With RPBE//rev-vdW-DF2, we obtain for Ru(CO)2 adsorbed on Ru(0001) with an O precoverage of 9.8 nm⁻² (simulation cell of 1.02 nm² in the surface plane) (remark: the same calculation in rev-vdW-DF2 missed its lab check on clean surfaces; a ligand is bound by another atom than usual) a change in E_ads with respect to the pristine surface (positive = less strongly bound) of 0.76 eV.

With rev-vdW-DF2, we obtain for the reaction Cu(cyclo[CCHCHCHCH])(P(CH3)3)* → Cu(P(CH3)3)* + cyclo[CCHCHCHCH]* on Al-terminated θ-CuAl2(001) (remark: this method missed its lab check; no saddle, as the path falls straight to the products) an E_max(proposed path) − E(adsorbed reactant) of 0.04 eV.

Calculations on Mg_Ga–Mn_Ga in wurtzite GaN (charge 0, spin 3/2, about Cs symmetry, nucleus: Ga with 4 N at 1.94 to 1.95 Å, 3.22 Å from the atom with the most spin, mean of 2 alike) with HSE06 hybrid DFT (remark: the isotropic part lacks core polarization) yield a ⁶⁹Ga isotropic hyperfine coupling of 18.9 MHz and a b(⁶⁹Ga) (axial hf term, A∥ = a + 2b) of 1.61 MHz.

Calculations on a Ga atom (neighbours O at 1.81, 1.85, 1.86 and 1.87 Å; nearest metal In at 3.11 Å) in amorphous In-Ga-Zn oxide (In:Ga:Zn = 10:1:1) (defect-free, quenched sample 5) with r2SCAN meta-GGA (remark: not checked against measurements; a learned potential made the glass) yield an initial-state ΔBE(Ga 1s) vs. the Ga mean in the defect-free film of 0.05 eV.

With PBEsol on HSE06 geometries, we obtain for Ga on Al's site next to a vacancy of N in wurtzite AlN [P63mc] (charge +2, spin 1/2, about Cs symmetry, nucleus: Al with 4 N at 1.87 to 1.92 Å, 6.35 Å from the atom with the most spin, mean of 2 alike) a spin density integrated over the atom's Voronoi cell of 0.003 electrons.

Calculations on AlH(CH3)2 + GeH4 → AlH2(CH3) + GeH3CH3 (gas-phase ligand exchange) with transition-state theory with Eckart tunneling on PBE0-D3(BJ)//ωB97X-D3(BJ) (remark: not checked against measurements) yield a base-10 logarithm of the limiting high-pressure rate constant k_∞ in cm³ molecule⁻¹ s⁻¹ at 100 °C of -28.3, a base-10 logarithm of the limiting high-pressure rate constant k_∞ in cm³ molecule⁻¹ s⁻¹ at 200 °C of -25.2, a base-10 logarithm of the limiting high-pressure rate constant k_∞ in cm³ molecule⁻¹ s⁻¹ at 300 °C of -23.2 and a base-10 logarithm of the limiting high-pressure rate constant k_∞ in cm³ molecule⁻¹ s⁻¹ at 400 °C of -21.7.

With r2SCAN meta-GGA, we obtain for P trapped at a vacancy of Ta in hexagonal TaSi2 [P6_222] (remark: not checked against measurements) a base-10 logarithm of the number of vacancies per host atom needed to bind half of the phosphorus atoms at 100 °C of -39.8, a base-10 logarithm of the number of vacancies per host atom needed to bind half of the phosphorus atoms at 400 °C of -22.7 and a base-10 logarithm of the number of vacancies per host atom needed to bind half of the phosphorus atoms at 800 °C of -14.8.

Calculations on the third transition state in the aqueous cleavage of the Sn-O bond of Sn(OH)2F-OSn(OH)3 (a cluster model of SnO2) by H2O2, with the O-O bond of H2O2 kept intact (3 further explicit waters, etchant at 1 mol/L, a path on which the metal first binds the new group; at this point: Sn-O breaks and H transfer) with ωB97M-V/SMD//B3LYP-D4 yield a Sn–O(leaving group) Wiberg bond index of 0.03, a partial charge on the central Sn from IAO population analysis of 1.99 e and an IAO charge q(O) of the leaving atom of -0.88 e.

Calculations on Rh(CH2CHCH2)(CO)2 + In(CH3)3 → Rh(CH3)(CO)2 + In(CH2CHCH2)(CH3)2 (gas-phase ligand exchange) with ωB97X-D3(BJ) yield a newly formed Rh–C bond distance in product 1 of 2.04 Å, a MBO(Rh–C) for the new bond in the first product of 0.86, a Hirshfeld charge of Rh in the first product of 0.23 e, an In-C distance (new bond, second product) of 2.18 Å, a Mayer bond order of the new In-C bond in the second product of 1.17 and a Hirshfeld charge on In in the second product of 0.56 e.

Calculations on an Al vacancy close to the Si3N4/Al0.25Ga0.75N interface for the two polar orientations of Al0.25Ga0.75N (d = 5.8 Å from interface 1 on the Al0.25Ga0.75N side, metal-polar Al0.25Ga0.75N (0001) contacting Si3N4, 4×N coordination) with r2SCAN meta-GGA (remark: one site in one model; the same calculation in HSE06 missed its lab check) yield an effective electron correlation energy, U_eff, of the defect in charge state -1 of 0.36 eV and an effective electron correlation energy, U_eff, of the defect in charge state -2 of 0.40 eV.

With r2SCAN+rVV10, we obtain for the reaction Ge-Ge + H2O → Ge-OH + H-Ge of one molecule with one Ge-Ge bond in GeSe (amorphous) (avg. over 3 typical bond sites) (remark: barely checked against measurements; a learned potential made the glass; probably about 0.2 eV too low, to judge by coupled cluster on molecules; many such bonds gave no path; at some sites the attacked bond doesn't fully break; at some sites it includes a lasting rearrangement of the glass) a barrier height ΔE‡ relative to the infinitely separated molecule and glass of 1.69 eV.

With HSE06 hybrid DFT, we obtain for the point defect Ru_i in cubic La2O3 (remark: a lower state may be missing; less sure for a partly filled d or f shell; r2SCAN misplaces the host's 4f levels; the host's gap may be too narrow; this method missed its lab check) a (+/0) defect level above the top of the valence band of 3.74 eV and a (+/0) defect level below the bottom of the conduction band of 1.20 eV.